Computed values

rutile TiO2 with 1 In for Ti and 1 interstitial Li in 8 formula units, lowest arrangement found, stress-free, space group P1, the ideal rutile cell's axes a ≤ b; GGA-PBEsol (remark: the same calculation in r2SCAN+rVV10 missed its lab check; functionals disagree on how polar it is; the cell is polar, so this may be a frozen ferroelectric's response; undoped rutile TiO2 comes out much too soft); frequency of the soft mode polarized along a 62 cm-1; frequency of the b-polarised soft phonon 62 cm-1; soft phonon frequency for polarization along c 112 cm-1; relative contribution of the soft mode to the lattice dielectric constant along a 0.19; b-axis soft-mode contribution normalized to the b-axis ionic dielectric constant 0.16; soft-mode fraction of the ionic dielectric constant along c 0.25
rutile cell of 8 TiO₂ formula units with 2 Ti replaced with Sc and 1 O atom removed, most stable configuration found, (110)-oriented film, +2% in-plane biaxial strain, Imm2 symmetry, axes of the ideal rutile cell (a ≤ b); DFT-LDA (remark: the same calculation in r2SCAN+rVV10 missed its lab check; functionals disagree on whether it's polar; for one orientation of the dopants; r2SCAN+rVV10 missed a lab check of how strain shifts anatase's soft mode; undoped rutile TiO2 comes out much too soft); frequency of the soft mode polarized along a 119 cm-1; frequency of the b-polarised soft phonon 119 cm-1; soft phonon frequency for polarization along c 205 cm-1; relative contribution of the soft mode to the lattice dielectric constant along a 0.60; b-axis soft-mode contribution normalized to the b-axis ionic dielectric constant 0.60; soft-mode fraction of the ionic dielectric constant along c 0.21
Hf-doped SrTiO₃ perovskite (1 Hf replacing Ti per 4 f.u.), epitaxial (110) film, 0% in-plane biaxial strain, P1 symmetry, axes apc ≤ bpc; GGA-PBEsol (remark: the same calculation in r2SCAN+rVV10 missed its lab check; for one orientation of the dopants; the cell is polar, so this may be a frozen ferroelectric's response; r2SCAN+rVV10 missed a lab check of how strain shifts anatase's soft mode; omits the quantum motion that keeps real SrTiO3 non-polar); frequency of the soft mode polarized along a 90 cm-1; frequency of the b-polarised soft phonon 32 cm-1; soft phonon frequency for polarization along c 221 cm-1; relative contribution of the soft mode to the lattice dielectric constant along a 0.12; b-axis soft-mode contribution normalized to the b-axis ionic dielectric constant 0.16; soft-mode fraction of the ionic dielectric constant along c 0.38
Ca-doped SrTiO₃ perovskite (4 Ca replacing Sr per 8 f.u.), (110)-oriented film, 0% biaxial epitaxial strain, one SQS supercell, Pm symmetry, apc ≤ bpc; r2SCAN+rVV10 (remark: this method missed its lab check; the perovskite cell's tilts and polarity may come from its cation order; for one orientation of the dopants; the cell is polar, so this may be a frozen ferroelectric's response; r2SCAN+rVV10 missed a lab check of how strain shifts anatase's soft mode; omits the quantum motion that keeps real SrTiO3 non-polar); frequency of the soft mode polarized along a 54 cm-1; frequency of the b-polarised soft phonon 58 cm-1; soft phonon frequency for polarization along c 93 cm-1; relative contribution of the soft mode to the lattice dielectric constant along a 0.71; b-axis soft-mode contribution normalized to the b-axis ionic dielectric constant 0.12; soft-mode fraction of the ionic dielectric constant along c 0.68
perovskite-type SrTiO₃/CaHfO₃ superlattice with (001) interfaces, 1 and 1 cation planes in turn, stress-free, space group Pc, pseudocubic axes a ≤ b; GGA-PBEsol (remark: the same calculation in r2SCAN+rVV10 missed its lab check; the cell is polar, so this may be a frozen ferroelectric's response; omits the quantum motion that keeps real SrTiO3 non-polar); frequency of the soft mode polarized along a 61 cm-1; frequency of the b-polarised soft phonon 61 cm-1; soft phonon frequency for polarization along c 61 cm-1; relative contribution of the soft mode to the lattice dielectric constant along a 0.15; b-axis soft-mode contribution normalized to the b-axis ionic dielectric constant 0.15; soft-mode fraction of the ionic dielectric constant along c 0.41
anatase-type TiO₂ with Sn occupying 7 of the Ti sites in 8 formula units, SG P4̄2m, 1 SQS cell, unstressed, ideal-anatase axes a ≤ b; DFT-LDA (remark: the same calculation in r2SCAN+rVV10 missed its lab check); frequency of the soft mode polarized along a 246 cm-1; frequency of the b-polarised soft phonon 246 cm-1; soft phonon frequency for polarization along c 440 cm-1; relative contribution of the soft mode to the lattice dielectric constant along a 0.28; b-axis soft-mode contribution normalized to the b-axis ionic dielectric constant 0.28; soft-mode fraction of the ionic dielectric constant along c 0.90
perovskite-type SrTiO₃/BaTiO₃ superlattice with (111) interfaces, 3 and 1 cation planes in turn, stress-free, space group Cm, pseudocubic axes a ≤ b ≤ c; r2SCAN+rVV10 (remark: this method missed its lab check; the cell is polar, so this may be a frozen ferroelectric's response; omits the quantum motion that keeps real SrTiO3 non-polar); frequency of the soft mode polarized along a 88 cm-1; frequency of the b-polarised soft phonon 88 cm-1; soft phonon frequency for polarization along c 100 cm-1; relative contribution of the soft mode to the lattice dielectric constant along a 0.71; b-axis soft-mode contribution normalized to the b-axis ionic dielectric constant 0.26; soft-mode fraction of the ionic dielectric constant along c 0.50
perovskite-structured SrTiO₃, (110) film at +1% biaxial strain, space group Cc, pseudocubic axes a ≤ b; DFT-LDA (remark: the same calculation in r2SCAN+rVV10 missed its lab check; the cell is polar, so this may be a frozen ferroelectric's response; r2SCAN+rVV10 missed a lab check of how strain shifts anatase's soft mode; omits the quantum motion that keeps real SrTiO3 non-polar); frequency of the soft mode polarized along a 53 cm-1; frequency of the b-polarised soft phonon 53 cm-1; soft phonon frequency for polarization along c 29 cm-1; relative contribution of the soft mode to the lattice dielectric constant along a 0.31; b-axis soft-mode contribution normalized to the b-axis ionic dielectric constant 0.31; soft-mode fraction of the ionic dielectric constant along c 0.48